Calculated properties

When Se substituting for O (next to 1 Si) in Ba3SiO5 [I4/mcm] (1 in 20) is calculated with HISS, the theoretical widest band gap in the vicinity of the Fermi level is 5.626 eV and the theoretical E_LUMO − E_HOMO is 5.626 eV. When an Al(Ga) center in Cd1 Ga1 Sb1 Te1 [R3m] (1 of 7 replaced) is calculated with HSE12, the theoretical widest band gap in the vicinity of the Fermi level is 1.138 eV and the theoretical E_LUMO − E_HOMO is 1.138 eV. When a v(Br)^{0} center in Br1 Cs1 I2 [Pnma] (32-atom simulation cell) is calculated with RS-DDH, the theoretical widest band gap in the vicinity of the Fermi level is 2.421 eV, the theoretical E_LUMO − E_HOMO is 2.421 eV, the total magnetization of the cell is 1 μB and the largest local spin magnetic moment μ_spin is 0.400 μB. We ran DFT-HSE06 on C4 Hg1 N4 S4 Zn1 [P1] and found that its theoretical widest band gap in the vicinity of the Fermi level is 3.642 eV and its theoretical E_LUMO − E_HOMO is 3.642 eV. When a H(i)^{0} center in Hg3 S4 Se2 Zn3 [Pmm2] (24-atom simulation cell) is calculated with DFT-HSE06, the theoretical widest band gap in the vicinity of the Fermi level is 0.858 eV and the theoretical E_LUMO − E_HOMO is 0.000 eV. We ran DFT-HSE06 on a v(Rb)^{0} center in Br1 Cl2 Rb1 [P6_3/mmc] (32-atom simulation cell) and found that its theoretical widest band gap in the vicinity of the Fermi level is 3.686 eV, its theoretical E_LUMO − E_HOMO is 0.000 eV, its total magnetization of the cell is 1 μB and its largest local spin magnetic moment μ_spin is 0.050 μB. We ran DFT-PBEsol on a Cs(Rb) center in H6 Pd1 Rb2 [Fm-3m] (1 of 8 replaced) and found that its theoretical widest band gap in the vicinity of the Fermi level is 3.350 eV and its theoretical E_LUMO − E_HOMO is 3.350 eV. We ran r²SCANh on Al4 As2 P1 Sb1 [Amm2] and found that its theoretical widest band gap in the vicinity of the Fermi level is 1.484 eV and its theoretical E_LUMO − E_HOMO is 1.484 eV. When an As(Sb)^{0} center (next to 3 Al and 1 In) in Al2 As1 In2 Sb3 [P1] (32-atom simulation cell) is calculated with RS-DDH, the theoretical widest band gap in the vicinity of the Fermi level is 0.638 eV and the theoretical E_LUMO − E_HOMO is 0.638 eV. We ran DFT-HSE06 on a neutral Cs vacancy (8-fold site) in Cs3CuF6 [P-1] (30-atom cell) and found that its theoretical widest band gap in the vicinity of the Fermi level is 3.450 eV, its theoretical E_LUMO − E_HOMO is 0.486 eV, its total magnetization of the cell is 5 μB and its largest local spin magnetic moment μ_spin is 1.212 μB. We ran DFT-HSE06 on Ca substituting for Sc in Sr2ScBiO6 [P21/c] (1 in 4) and found that its theoretical widest band gap in the vicinity of the Fermi level is 3.509 eV, its theoretical E_LUMO − E_HOMO is 0.000 eV, its total magnetization of the cell is 1 μB and its largest local spin magnetic moment μ_spin is 0.094 μB. We ran DFT-HSE06 on a v(O)^{0} center in La2 O6 Pt1 Zn1 [R-3] (30-atom simulation cell) and found that its theoretical widest band gap in the vicinity of the Fermi level is 2.768 eV and its theoretical E_LUMO − E_HOMO is 2.768 eV.